Computed values

Crystal; Symmetry; System; Method; Remark; Result
ordered Hf0.25Zr0.75Bi; Pmmn; neutral antisite Zr on the Hf sublattice, 32-atom cell, from the pure elements; BEEF-vdW; doubtful: it includes the strain energy of another functional's geometry; energy of formation -0.39 eV
CeRuSi3; I4mm; -; HSE06; doubtful: it includes the strain energy of another functional's geometry; ΔHf -0.83 eV per atom
AlMo2; P-3m1; (10-11) face, 11.0 Å film; HSE06; -; theoretical band gap 0.00 eV
NbMo2TiSe8; Pmm2; -; LDA; -; mean density of states in a window of roughly ±0.4 eV centred on EF 0.617 states/eV per atom
Ni4PtFeMn2; Cmmm; -; PBEsol; doubtful: it relaxed to a cell whose proportions differ from the given one's by over 8%; ΔHf -0.05 eV per atom
SnGeIn4Te8; C2/m; -; r2SCAN; doubtful: it includes the strain energy of another functional's geometry; ΔHf -0.30 eV per atom
ordered Mg0.2Zn0.8Zr; P4/mmm; (101) face, 6.5 Å film; r2SCAN; -; "average nearest-neighbor distance ⟨dNN⟩ 2.831 angstrom; geometric slab thickness excluding atomic radii 6.601 angstrom; shortest nearest-neighbor distance 2.734 angstrom"
CoPt2Ni3; P3m1; (11-20) surface, 6.6 Å film; PBEsol; -; work function Φ 4.87 eV
La2STe2; Cmc21; -; revTPSS; doubtful: it includes the strain energy of another functional's geometry; ΔHf -1.84 eV per atom
Sn4CuAu3; P-3m1; In incorporated on the Sn sublattice (site 1 of 4), 1 in 24; r2SCAN; -; ΔE_sub -0.28 eV
LiTaIrAl; F-43m; (110) surface, 10.8 Å film; PET-MAD-S 1.6 (machine-learned potential); -; γ_surf 1.95 J m-2
Hg2Zn3S4Se; I-4m2; (100) surface, 7.9 Å film; Stillinger-Weber (force field); -; γ_surf 0.90 J m-2